Crystal, System, Method, Remark, Transition-state energy referenced to the vapor-phase reactant [eV]
reaction Ru(cymene)(chd)* → Ru(cyclo[CH2CHCHCHCHCH])(cymene)* + H* on Ru(0001) precovered with 10.1 H per nm², "1.59 nm² cell, chd: 1,3-cyclohexadiene, cymene: p-cymene", optB88-vdW//rev-vdW-DF2, the same calculation in rev-vdW-DF2 missed its lab check on clean surfaces' barriers; the search may have missed a lower arrangement of the layer; any barrier to entering the layer is left out, -0.78
dissociation of adsorbed NH₃ into adsorbed NH₂ and H on C₆H₆-precovered Mo(110) (1.1 C₆H₆ per nm²), cell cross-section 1.75 nm^2, RPBE//rev-vdW-DF2, any barrier to entering the layer is left out, 0.39